WC predicts that ordered Mo0.5W0.5N (space group P3m1) has a D(E) averaged from about 0.4 eV below to about 0.4 eV above E_F of 0.556 states/eV per atom.

DFT-r2SCAN predicts that NiCo3Si8 (space group R-3m) ((0001) in-plane biaxial strain of -1%) has a D(E) averaged from about 0.4 eV below to about 0.4 eV above E_F of 0.243 states/eV per atom.

DFT-PBE gives tetragonal Mo5Si3 (space group I4/mcm) (+1% biaxial strain in the (001) plane) a D(E) averaged from about 0.4 eV below to about 0.4 eV above E_F of 0.661 states/eV per atom, a strain energy per atom of 4.160 meV/atom and an average in-plane stress (σ_xx + σ_yy)/2 (tensile > 0) of 4.726 GPa.

DFT (LDA) predicts that Ti2Te3 (space group P-31c) (+1.6% uniaxial strain along [0001]) has a D(E) averaged from about 0.4 eV below to about 0.4 eV above E_F of 0.859 states/eV per atom.

DFT (LDA) gives ScB5N6 (space group P-6m2) a D(E) averaged from about 0.4 eV below to about 0.4 eV above E_F of 0.123 states/eV per atom.

DFT-PBE predicts that InAu (space group P3m1) has a D(E) averaged from about 0.4 eV below to about 0.4 eV above E_F of 0.344 states/eV per atom.

DFT (LDA) predicts that hexagonal tungsten bronze W3NaO9 (space group P6/mmm) has a D(E) averaged from about 0.4 eV below to about 0.4 eV above E_F of 0.145 states/eV per atom.

PW91 gives HfZrTi2Te8 (space group P2/m) (remark: doubtful) a D(E) averaged from about 0.4 eV below to about 0.4 eV above E_F of 0.389 states/eV per atom.